Computed values

Formula, Symmetry, System, Theory, Remark, Result, measured
orthorhombic Cd1 Ge2 Mg1 O8 Zn2, Imm2, -, DFT-PBEsol, -, mixing energy relative to CdZnGeO4 and MgZnGeO4 in the Imma structure 9.857 meV/atom, -
PtPdMg2, C2/m, "(010) surface, 6.0 Å film", DFT-PBE, -, E_vac − E_F 3.8 eV, -
rocksalt lead telluride, Fm-3m, -, DFT (r2SCAN), -, a-axis lattice constant 6.537 angstrom, a = 6.452 Å (300 K)
rhombohedral indium(III) telluride (In2Te3), R-3m, "As atom occupying a Te lattice site (6-fold site), 1 of 21 replaced", PBE+D3(BJ), -, a-axis lattice constant 4.262 angstrom; c lattice constant 27.85 angstrom; ⟨d⟩ from the doped site to its 6 NNs 2.928 angstrom; volumetric strain based on volume per atom -1.634 %, -
PbHgSe2, R3m, "sheet, 3 layers", rev-vdW-DF2, doubtful, E_vac − E_F 6.0 eV, -
tetragonal Br4 Cd3 F2, I4/mmm, "(100) surface plane, t_film = 12.2 Å", DFT-PBE, -, electron affinity (EA) 5.2 eV, -
Ti2IrPdSi4, Pm, "neutral Pd vacancy, 32-atom cell", DFT (r2SCAN), -, density of states within about 0.4 eV of the Fermi energy 0.443 states/eV per atom, -
monoclinic Mo3 Ta1 W1, Cm, -, DFT-PBEsol, -, a-axis lattice constant 12.99 angstrom; b-axis length 4.472 angstrom; c lattice constant 2.746 angstrom; volumetric mass density 13.72 g/cc; mean nearest-neighbor separation 2.705 angstrom; lattice parameter β (conventional cell) 97.90 °, -
trigonal C2 Si1 W1, P3m1, "(11-20) surface plane, t_film = 4.7 Å", DFT-PBEsol, doubtful: it includes the strain energy of another functional's geometry, surface energy γ 2.2 J/m², -
orthorhombic Al1 In2 N3, Cmc2_1, -, RPBE, doubtful: it includes the strain energy of another functional's geometry, mixing energy relative to AlN and InN in the P63mc structure 17.65 meV/atom, -
tetragonal ordered In0.75Al0.25P, I-42m, -, revPBE+D3(BJ), doubtful: it includes the strain energy of another functional's geometry, formation energy from the elements -0.2 eV per atom, -
BiSbTe3, R3m, "sheet, 1 layer", DFT (LDA), -, valence band maximum below the vacuum level 5.3 eV, -
monoclinic ordered Sn0.5Ge0.5O2, P2_1/c, "(010) surface plane, t_film = 7.0 Å", HSE06@PBE, -, calculated E_g (direct) 3.253 eV, -
Cr, -, "(111) film, about 7 Å thick, with V for the outermost Cr", DFT-PBEsol, -, E_vac − E_F 3.9 eV, -
cubic zirconium silicate (ZrSiO4), F-43m, "(110) surface plane, t_film = 11.7 Å", DFT (r2SCAN), -, valence band maximum below the vacuum level 5.7 eV, -
hexagonal Cr2 Sb1 Te1, P-6m2, "(11-20) surface plane, t_film = 8.0 Å", DFT (LDA), -, E_vac − E_F 4.5 eV, -
graphite (carbon), P6_3/mmc, "2D slab, thickness of 3 layers", DFT (LDA), doubtful, cleavage energy 0.1 J/m², -
trigonal Ba1 Nb2 O15 Sr4 Ta2, P3m1, -, SevenNet-l3i5+D3(BJ) (machine-learned potential), doubtful: the cell and its end members may not have kept one structure, mixing energy relative to Ba5Ta2Nb2O15 and Sr5Ta2Nb2O15 in the P-3m1 structure -1.154 meV/atom, -
hexagonal Bi1 Mn2 Sb1, P-6m2, "(11-20) surface plane, t_film = 4.2 Å", PW91, -, magnetization M 1.6 μB/atom, -
trigonal C2 Si1 Ti1, P3m1, "vanadium atom occupying a Ti lattice site (site 2 of 3), 1 of 12 replaced", DFT-PBEsol, -, a-axis lattice constant 3.165 angstrom; c lattice constant 15.91 angstrom; ⟨d⟩ from the doped site to its 4 NNs 1.925 angstrom; volumetric strain based on volume per atom -0.611 %, -
orthorhombic lead selenide (PbSe), Cmcm, "2D slab, thickness of 2 layers", rev-vdW-DF2, -, valence band maximum below the vacuum level 4.6 eV, -
monoclinic Al5 Ga3 In2 N10, Pm, -, MACE-MPA-0+D3(BJ) (machine-learned potential), -, volume per atom 9 Å³/atom, -
Ge3Sn, P3m1, "neutral Sn interstitial, 32-atom cell, Ge-rich", AM05, doubtful: it includes the strain energy of another functional's geometry, energy of formation 0.4 eV, -
TaTiRu2, -, "(110) film, about 9 Å thick, with Ni for the outermost Ru", DFT (LDA), -, E_vac − E_F 4.3 eV, -
trigonal Ge2 Se1 Sn1 Te2, P3m1, -, PET-OMAD-S (machine-learned potential), -, "single-crystal elastic constant C44 35.24 GPa; Voigt-Reuss-Hill Poisson ratio ν_VRH 0.242; speed of sound (longitudinal, polycrystalline) 3.402 km s⁻¹; transverse acoustic velocity v_T in polycrystalline form 1.984 km s⁻¹; θ_D^el 220.5 K", -
cubic ordered Mg0.75Zn0.25O, Pm-3m, "neutral Mg vacancy defect, supercell size: 32 atoms, reference: pure elements", DFT-PBEsol, -, energy of formation 7.6 eV, -
monoclinic Bi2 Sb2 Se3 Te3, C2/m, "2D slab, thickness of 2 layers", r²SCAN+D4, -, electron affinity (EA) 4.6 eV, -
tetragonal Al2 Fe1 Mn1 Sn2, P-4m2, -, DFT-PBE, -, magnetization M 0.4 μB/atom, -
Al3InN4, Pm-3m, -, HSEsol, -, calculated widest gap in the density of states around E_F 3.301 eV; calculated HOMO-LUMO gap 3.301 eV, -
tetragonal La1 Pd2 Si2, I4/mmm, "Al atom occupying a Si lattice site, 10% Al doping, +1.5% biaxial strain in the (001) plane", optB88-vdW, -, density of states within about 0.4 eV of the Fermi energy 0.540 states/eV per atom, -
orthorhombic C1 Mo1 W1, Pnc2, -, PET-MAD-S 1.6 (machine-learned potential), -, G_VRH 111.8 GPa; Hill-averaged Young's modulus 297.6 GPa; Voigt-Reuss-Hill Poisson ratio ν_VRH 0.331, -
orthorhombic C1 N3 Ti8, Cmmm, "S atom occupying a N lattice site (site 2 of 2), 1 of 6 replaced", DFT (LDA), doubtful: it includes the strain energy of another functional's geometry, substitutional energy 2.4 eV, -